First-principles data

| compound | case | method | remark | result |
|---|---|---|---|---|
| O interstitial near the m-HfO2(001)/a-SiO2 interface | 2.3 Å into the monoclinic HfO2 from interface 2, bonded to 3 Hf at charge 0, bonded to 3 Hf at charge -2, Fermi level at the VBM of monoclinic HfO2, against O2 molecules | DFT-HSE06 | one site in one model; the defect moves or rebonds away from this site; not checked against measurements | ΔHf (q = 0) 1.06 eV; ΔHf (q = -1) 3.37 eV |
| CH2CHCH/IrAl(110) adsorption system (Al/Ir-terminated, 5.9 AlCl/nm² preadsorbed) | surface cell area 1.02 nm² | optB88-vdW//rev-vdW-DF2 | the same calculation in rev-vdW-DF2 missed its lab check on clean surfaces; the layer rearranges into a higher form than its reference, and a lower one may exist | formation energy ΔEf with respect to gaseous CH4 and H2 3.94 eV; change in E_ads with respect to the pristine surface (positive = less strongly bound) 1.09 eV |
| adsorbed C2H5 on Rh(111) with preadsorbed CO at 9.9 per nm² | surface cell area 1.01 nm² | r2SCAN+rVV10//rev-vdW-DF2 | the same calculation in rev-vdW-DF2 missed its lab check on clean surfaces; the slab's lower magnetic state isn't used | formation energy ΔEf with respect to gaseous CH4 and H2 1.42 eV; change in E_ads with respect to the pristine surface (positive = less strongly bound) 0.47 eV |
| CH3-precovered (5.2 nm⁻²), Si-terminated NiSi2(111) with adsorbed SiH3 | surface cell area 1.15 nm² | rev-vdW-DF2 | this method missed its lab check on clean surfaces | formation energy ΔEf with respect to gaseous SiH4 and H2 -0.44 eV; change in E_ads with respect to the pristine surface (positive = less strongly bound) 0.21 eV |
| extra H atom at an interstitial site near the amorphous Al2O3/amorphous Si3N4 interface | z = 3.8 Å into a-Si3N4 (z = 0 at interface 2), nearest bonded atoms 1 N at q = +1 and 1 Si at q = -1, εF = ε_VBM of a-Si3N4, μ set by molecular H2 | HISS | one site in one model; not converged with the cell's size; its depth differs with its charge; not checked against measurements | ΔHf (q = -1) 2.51 eV |
| Me-amd adsorbed on Ru(10-15) precovered with 13.3 O per nm² | 1.35 nm² cell, Me-amd: N,N'-dimethylacetamidinate | rev-vdW-DF2 | this method missed its lab check on clean surfaces; the layer rearranges into a higher form than its reference, and a lower one may exist; the search may have missed a lower arrangement of the layer | formation energy relative to CH4(g), NH3(g) and H2(g) 3.00 eV; change in E_ads with respect to the pristine surface (positive = less strongly bound) 1.08 eV |
| Zr(C2H4)Br3/D0_23-ZrAl3(110) (Al-terminated) | - | RPBE//rev-vdW-DF2 | the same calculation in rev-vdW-DF2 missed its lab check | ΔEf [Zr(s), HBr(g), CH4(g), H2(g) reference] -3.28 eV |
| oxygen interstitial defect in amorphous In-Ga-Zn oxide of metal composition In:Ga:Zn = 4:1:1 | at a site where it rests at charge 0 as a peroxide ion, with O bonded to Zn at 2.08 Å, In at 2.16 Å, and O bonded to In at 2.18 Å, In at 2.31 Å, Zn at 2.36 Å, Fermi level at the conduction band minimum, against ½O2 | HSE06 (relaxed in HSE06) | a learned potential made the glass; not checked against measurements, and a related check on crystals missed; one site in one model | charged-state formation energy (q = -2) -0.55 eV |
| cyclo[C(CHCH2)CHCHCHCH] adsorbed on Ni-terminated δ-Ni2Si(100) (axes b < a < c) precovered with 15.3 Si per nm² | surface cell area 1.05 nm² | RPBE//rev-vdW-DF2 | the same calculation in rev-vdW-DF2 missed its lab check on clean surfaces | formation energy ΔEf with respect to gaseous CH4 and H2 9.11 eV; change in E_ads with respect to the pristine surface (positive = less strongly bound) 0.81 eV |
| SiCH3 adsorbed on Al/Cu-terminated θ-CuAl2(101) | - | RPBE//rev-vdW-DF2 | the same calculation in rev-vdW-DF2 missed its lab check | formation energy relative to CH4(g), SiH4(g) and H2(g) 0.49 eV |
| V_O defect in amorphous Sn-Zn oxide, Sn/Zn = 2/1 | mean over sites, Fermi level at the conduction band minimum, against ½O2 | DFT-HSE06 | a learned potential made the glass; not checked against measurements | charged-state formation energy (q = +2) 2.38 eV |
| extra Cl atom at an interstitial site near the amorphous SiO2/amorphous InGaZnO4 interface | z = 0.1 Å into a-InGaZnO4 (z = 0 at interface 2), nearest bonded atoms 1 O at q = +1, 1 In and 1 Si at q = -1, εF = ε_VBM of a-InGaZnO4, μ set by molecular Cl2 | DFT-HSE06 | one site in one model; not checked against measurements | ΔHf (q = +1) -0.23 eV; ΔHf (q = 0) 1.74 eV; ΔHf (q = -1) 2.72 eV |
| hydrogen interstitial defect in amorphous In-Sn-Zn oxide of metal composition In:Sn:Zn = 3:1:2 | O of the OH group coordinated to 2 In + 1 Zn, avg. of 4 sites, εF at CBM, vs. 1/2 H2 | DFT-HSE06 | a learned potential made the glass; not checked against measurements | charged-state formation energy (q = +1) -1.10 eV |
| SiH3SiH2SiH2 adsorbed on Si-terminated Mo3Si(110) precovered with 7.4 Br per nm² | 1.35 nm² cell | optB88-vdW//rev-vdW-DF2 | the same calculation in rev-vdW-DF2 missed its lab check on clean surfaces | formation energy ΔEf with respect to gaseous SiH4 and H2 0.18 eV |
| cyclo[CCHCHCHCH] adsorbed on Si-terminated PtSi(011) (axes b < a < c) precovered with 12.7 Pt per nm² | surface cell area 1.58 nm² | RPBE//rev-vdW-DF2 | the same calculation in rev-vdW-DF2 missed its lab check on clean surfaces; the surface itself rearranges; the layer rearranges into a lower form than its reference; an adsorbed state may be short-lived; the layer is metastable | formation energy ΔEf with respect to gaseous CH4 and H2 7.19 eV; change in E_ads with respect to the pristine surface (positive = less strongly bound) 0.65 eV |
| Ru(tmm) adsorbed on Al/Ru-terminated RuAl(110) | tmm: trimethylenemethane | r2SCAN+rVV10//rev-vdW-DF2 | the same calculation in rev-vdW-DF2 missed its lab check; the slab's lower magnetic state isn't used | formation energy referenced to solid Ru and gas-phase CH4 and H2 4.13 eV |
| atomic H adsorbed on Al/Sc-terminated Al3Sc(111) precovered with 2.5 Me-amd per nm² | 2.03 nm² cell, Me-amd: N,N'-dimethylacetamidinate | RPBE//rev-vdW-DF2 | the same calculation in rev-vdW-DF2 missed its lab check on clean surfaces | H2(g)-referenced formation energy -0.23 eV |
| Rh(C2H4)/RhAl(110) adsorption system (Al/Rh-terminated, 4.0 Al(CH3)/nm² preadsorbed) | surface cell area 1.01 nm² | r2SCAN+rVV10//rev-vdW-DF2 | the same calculation in rev-vdW-DF2 missed its lab check on clean surfaces | formation energy referenced to solid Rh and gas-phase CH4 and H2 0.76 eV; change in E_ads with respect to the pristine surface (positive = less strongly bound) -1.35 eV |
| cyclo[CH2CH2CHCHCH] adsorbed on Si/Ti-terminated Ti5Si3(0001) | - | rev-vdW-DF2 | this method missed its lab check; the program warned about an electronic state | formation energy ΔEf with respect to gaseous CH4 and H2 3.30 eV |
| NiN adsorbate on Ni2Al3(10-11), Al-terminated | - | optB88-vdW//rev-vdW-DF2 | the same calculation in rev-vdW-DF2 missed its lab check | formation energy referenced to solid Ni and gas-phase NH3 and H2 0.17 eV |
| Ge vacancy near the interface between SiO2 and relaxed Si0.25Ge0.75(001) | 6.1 Å deep on the Si0.25Ge0.75 side of interface 2, site with 3 Ge and 1 Si bonds, EF = E_VBM(Si0.25Ge0.75), μ from Ge | DFT-HSE06 | one site in one model; a nearby site is lower; a lower state of another sort isn't counted; not checked against measurements | ΔHf (q = -2) 4.35 eV |
| O vacancy near the interface of amorphous HfO2 on one-layer WSe2 | depth 5.2 Å in a-HfO2 from interface 1, 4-fold Hf-coordinated site, EF = EV(1L-WSe2), O2 molecule as reference | HISS | one site in one model; a nearby site is lower; a lower state of another sort isn't counted; a lower structure may be missing; not checked against measurements | ΔHf (q = +2) 3.76 eV |
| a-Ga-Sn-O (Ga:Sn = 1:1) containing an H_i defect | mean over sites, Fermi level at the conduction band minimum, against ½H2 | DFT-HSE06 | a learned potential made the glass; not checked against measurements; some of its traps are shallow in r2SCAN, and may ionise in a larger cell | charged-state formation energy (q = -1) 0.05 eV |
| H interstitial near the HfO2/GaAs(110) interface | 1.7 Å into the amorphous HfO2 from interface 2, the lower (110) face of GaAs against HfO2, bonded to 1 O at charge +1, bonded to 1 Ga + 1 Hf at charge -1, Fermi level at the VBM of GaAs, against H2 molecules | DFT-r2SCAN | one site in one model; its depth differs with its charge; not checked against measurements | ΔHf (q = -1) 0.90 eV |